{"compound": "RhAl₃", "space_group": "P6₃/mmc", "method": "MS-B86bl", "remark": "doubtful: it includes the strain energy of another functional's geometry", "ΔHf [eV atom⁻¹]": -0.67}
{"compound": "MoNb2Ru3", "space_group": "P4/mmm", "method": "DFT-PBEsol", "density of states within about 0.2 eV of the Fermi energy [states/eV per atom]": 1.218, "Hill-averaged shear modulus GH [GPa]": 55.89, "E_VRH [GPa]": 156.6, "elastic tensor component C11 [GPa]": 341.8, "elastic tensor component C12 [GPa]": 193.8, "elastic tensor component C13 [GPa]": 244.4}
{"compound": "YAlN₂", "space_group": "P3m1", "method": "MS2", "remark": "doubtful: it includes the strain energy of another functional's geometry", "ΔHf [eV atom⁻¹]": -1.32}
{"compound": "K2NaBr3", "space_group": "Immm", "method": "hybrid DFT (HSE06)", "volume [Å3/atom]": 33.7}